[r2SCAN] CuIn2 [Fm-3m]: incompressibility = 70 GPa